DFT results

Ru2O5 (301) surface (C2/c) by DFT (r2SCAN) → work function Φ 6.33 eV
Ti2TcOs (211) surface (Fm-3m) by r2SCAN+rVV10 → work function Φ 4.10 eV
PaZrCo (332) surface (P4/mbm), NSP calculation by DFT (r2SCAN) → work function Φ 3.57 eV
Ni5SiB (211) surface (P4/nbm), NSP calculation by DFT (r2SCAN) → work function Φ 4.90 eV
ScRhSi (112) surface (Pnma) by r2SCAN+rVV10 → work function Φ 4.10 eV
Y2InGe2 (P4/mbm), (210) surface by DFT (r2SCAN) → work function Φ 3.92 eV
ZrPd2Cu (111) surface (I4/mmm) by DFT (r2SCAN) → work function Φ 3.97 eV
Ba3Pt2Zn (101) surface (Pnma) by DFT (r2SCAN) → work function Φ 2.28 eV
LiY2Si2 (P4/mbm), (110) surface by DFT (r2SCAN) → work function Φ 2.94 eV
Pd2HfGa (11-20) surface (P63/mmc) by DFT (r2SCAN) → work function Φ 4.50 eV
UPtZn (Pnma), (100) surface by DFT (r2SCAN) → work function Φ 2.69 eV
Sr8Mn3N8 (C2/m), (010) surface by DFT (r2SCAN) → work function Φ 2.68 eV
Pt2ZnIn2 (P-3m1), (01-12) surface by DFT (r2SCAN) → work function Φ 4.64 eV
ZrZnGa2 (P4/mmm), (212) surface by DFT (r2SCAN) → work function Φ 4.08 eV
La3PI3 (310) surface (I4132) by DFT (r2SCAN) → work function Φ 2.72 eV
ErPt2Cu (211) surface (P4/mmm) by DFT (r2SCAN) → work function Φ 3.96 eV